DFT results

| compound | space group | case | method | result |
|---|---|---|---|---|
| BaPtAuBi2 | P21/m | - | BLYP | DOS within ~0.2 eV of EF 0.387 states/eV per atom |
| monoclinic Hf₂VS₂Se₄ | #8 | free-standing 2D crystal, 2-layer slab | vdW-DF2 | DOS within ~0.2 eV of EF 0.460 states/eV per atom; spin polarisation near the Fermi level 83.46 %; largest on-site spin moment 1.181 Bohr magnetons |
| Ir2Rh | Immm | (001) surface, 4.0 Å film | HSE06 hybrid DFT | DOS within ~0.2 eV of EF 1.311 states/eV per atom |
| rhombohedral V₄Mo₃ intermetallic | #166 | (0001) slab, t_film = 6.2 Å | r2SCAN meta-GGA | DOS within ~0.2 eV of EF 1.452 states/eV per atom |
| tetragonal PdCuSn intermetallic | #139 | - | HSEsol | DOS within ~0.2 eV of EF 0.296 states/eV per atom |
| trigonal Au₃Bi₅Sb (gold bismuth antimonide) | #157 | - | DFT (PBEsol) | DOS within ~0.2 eV of EF 0.476 states/eV per atom; G_VRH 12.38 GPa; Young's modulus E in the Hill approximation 34.83 GPa; C11 82.25 GPa; C12 43.48 GPa; C13 58.26 GPa |
| Ni2AgSn | Ama2 | - | DFT-LDA | DOS within ~0.2 eV of EF 0.666 states/eV per atom |
| rhombohedral ordered In₀.₇₅Al₀.₂₅P | #166 | - | r2SCAN meta-GGA | DOS within ~0.2 eV of EF 0.450 states/eV per atom |
| rhombohedral Fe₄CoGa₂ intermetallic | #166 | (0001) slab, t_film = 5.8 Å | r2SCAN meta-GGA | DOS within ~0.2 eV of EF 0.650 states/eV per atom; spin polarisation near the Fermi level -49.71 %; largest on-site spin moment 2.868 Bohr magnetons |
| Ti5Si | Cmmm | (100) surface, 5.9 Å film | r2SCAN+rVV10 | DOS within ~0.2 eV of EF 1.065 states/eV per atom |
| tetragonal La₅Ag₄Cu intermetallic | #123 | (1 1 0) slab, t_film = 10.4 Å | r2SCAN meta-GGA | DOS within ~0.2 eV of EF 0.992 states/eV per atom |
| tetragonal Ca₄Al₂N (calcium aluminum nitride) | #141 | (1 1 0) slab, t_film = 8.5 Å | DFT (PBEsol) | DOS within ~0.2 eV of EF 0.466 states/eV per atom |